Task: estimate the r²SCAN result for NaYSSe (space group R3m).
Answer: electron effective mass 0.54 electron masses